DFT results

Q: What does HISS give for a threefold-coordinated Si atom with one dangling bond and three Si neighbours, near the interface between HfO2 and Si(001) (0.7 Å into the Si from interface 2, the lower (001) face of Si against HfO2, total charge 0, reaction: Si• + H2 → Si-H + H) (remark: one path at one site in one model; the bonds that change differ from those named; the same calculation in HSE06 missed its lab check)?
A: The reaction energy from separated reactants to separated products is 1.02 eV.

Q: What does r2SCAN+rVV10 give for a Si dangling bond (backed by three Si, a centre of the Pb family) near the interface of SiO2/Si(001) (model 3) (0.9 Å into the Si from interface 1, total charge 0, reaction: Si• + H2 → Si-H + H) (remark: one path at one site in one model; the same calculation in HSE06 missed its lab check)?
A: The reaction energy from separated reactants to separated products is 1.20 eV.

Task: estimate the LC-ωPBE result for a Si dangling bond (backed by two Si and one Ge, a centre of the Pb family) near the interface of SiO2/Si0.5Ge0.5(001) interface with the Si0.5Ge0.5 strained to Si (0.9 Å into the Si0.5Ge0.5 from interface 1, total charge 0, reaction: Si• + HF → Si-F + H) (remark: one path at one site in one model; an end point may not be fully relaxed; not checked against measurements).
Answer: reaction energy from separated reactants to separated products 0.15 eV

Q: What does HISS give for a Ge dangling bond back-bonded to three Si atoms near the SiO2/relaxed Si0.75Ge0.25(001) interface (0.5 Å into the Si0.75Ge0.25 from interface 2, total charge 0, reaction: Ge• + HF → Ge-F + H) (remark: one path at one site in one model; not checked against measurements)?
A: The reaction energy from separated reactants to separated products is 1.11 eV.

Q: What does HISS give for an N dangling bond (backed by two Si) near the interface of Si3N4 on the polar faces of Al0.25Ga0.75N (2.7 Å into the amorphous Si3N4 from interface 1, the metal face, (0001), of Al0.25Ga0.75N against Si3N4, total charge 0, reaction: N• + H2 → N-H + H) (remark: one path at one site in one model; the dangling bond's spin starts on another atom; not checked against measurements)?
A: The reaction energy from separated reactants to separated products is -0.38 eV.

Q: What does r2SCAN+rVV10 give for a near-interface N dangling bond back-bonded to two Si for Si3N4 on polar GaN faces (2.4 Å into the amorphous Si3N4 from interface 2, the N face, (000-1), of GaN against Si3N4, total charge 0, reaction: N• + H2 → N-H + H) (remark: one path at one site in one model; not checked against measurements)?
A: The reaction energy from separated reactants to separated products is 0.52 eV.

Q: What does HISS give for the •Ga≡N3 defect near the interface of SiO2 on polar-face Al0.25Ga0.75N (0.6 Å into the Al0.25Ga0.75N from interface 1, the metal face, (0001), of Al0.25Ga0.75N against SiO2, total charge 0, reaction: Ga• + H2 → Ga-H + H) (remark: one path at one site in one model; not checked against measurements)?
A: The reaction energy from separated reactants to separated products is 1.08 eV.

Q: What does HISS give for a Si dangling bond (backed by three Si, a centre of the Pb family) near the interface of HfO2 over a SiO2 interfacial layer on Si(110) (0.9 Å into the Si from interface 1, the upper (110) face of Si against SiO2, total charge 0, reaction: Si• + H2 → Si-H + H) (remark: one path at one site in one model; the same calculation in HSE06 missed its lab check)?
A: The reaction energy from separated reactants to separated products is 1.45 eV.

Q: What does r2SCAN give for near-interface Ge dangling bond (back bonds: 2 Ge, 1 O) in Al2O3 on Ge(001) (0.3 Å into the Ge from interface 2, the lower (001) face of Ge against Al2O3, total charge 0, reaction: Ge• + HF → Ge-F + H) (remark: one path at one site in one model; not checked against measurements)?
A: The reaction energy from separated reactants to separated products is 1.68 eV.

Task: estimate the HISS result for an As DB [one Al, one Ga, one In back-bonded] near the Al2O3/As-terminated In0.5Ga0.5As(001) interface (1.1 Å into the In0.5Ga0.5As from interface 1, the upper As-terminated (001) face of In0.5Ga0.5As against Al2O3, total charge 0, reaction: As• + H2 → As-H + H) (remark: one path at one site in one model; not checked against measurements).
Answer: reaction energy from separated reactants to separated products 1.65 eV

Task: estimate the RPBE result for a near-interfacial As-centered dangling bond (back-bond atoms: 2 Ga) in Al2O3-covered, As-terminated GaAs(001) (0.7 Å into the GaAs from interface 1, the upper As-terminated (001) face of GaAs against Al2O3, total charge 0, reaction: As• + H2 → As-H + H) (remark: one path at one site in one model; not checked against measurements).
Answer: reaction energy from separated reactants to separated products 1.95 eV

Q: What does r2SCAN+rVV10 give for the •Ga≡N3 defect near the interface of SiO2 on polar-face GaN (0.7 Å into the GaN from interface 1, the Ga face, (0001), of GaN against SiO2, total charge 0, reaction: Ga• + HF → Ga-F + H) (remark: one path at one site in one model; may include a change elsewhere in the stack; not checked against measurements)?
A: The reaction energy from separated reactants to separated products is 0.43 eV.

Q: What does RPBE give for an N dangling bond bonded to three Ga in the HfO2/GaN(0001) interfacial region (1.2 Å into the GaN from interface 2, the N face, (000-1), of GaN against HfO2, total charge 0, reaction: N• + H2 → N-H + H) (remark: one path at one site in one model; not checked against measurements)?
A: The reaction energy from separated reactants to separated products is 0.30 eV.

Q: What does r2SCAN+rVV10 give for a threefold-coordinated Ge atom with one dangling bond and three Ge neighbours, near the interface between GeO2 and Ge(111) (1.0 Å into the Ge from interface 1, total charge 0, reaction: Ge• + H2 → Ge-H + H) (remark: one path at one site in one model; may include a change elsewhere in the stack; not checked against measurements)?
A: The reaction energy from separated reactants to separated products is 1.56 eV.

Q: What does HSE06 give for a C DB backed by three Si atoms near the 4H-SiC(0001)/Al2O3 interface (1.0 Å into the 4H-SiC from interface 2, the C face, (000-1), of 4H-SiC against Al2O3, total charge 0, reaction: C• + H2 → C-H + H) (remark: one path at one site in one model; the dangling bond's spin starts on another atom; an end point may not be fully relaxed; this method missed its lab check)?
A: The reaction energy from separated reactants to separated products is 0.32 eV.